Calculated properties

W2MoS5Se (Cm) by LAK → computed energy gap 1.02 eV
orthorhombic diantimony triselenide, 2D sheet, 1L by rev-vdW-DF2 → computed energy gap 0.80 eV [expt.: bulk Sb2Se3 (Pnma): band gap 1.2 eV (300 K)]
HfZrO4 (P21/c), (001) surface, 8.1 Å film by HSE06@PBE → computed energy gap 5.06 eV
zinc-blende aluminum monophosphide (F4̄3m, No. 216) by DFT-LDA → computed energy gap 1.42 eV [expt.: band gap 2.42 eV (298 K)]